Computed values

Compound & System & Theory & Ionization potential [eV] \\
\hline
HfZr2Se6 & S-for-Se substitution in a sheet, site fraction 1/24 & hybrid DFT (HSE06) & 6.0 \\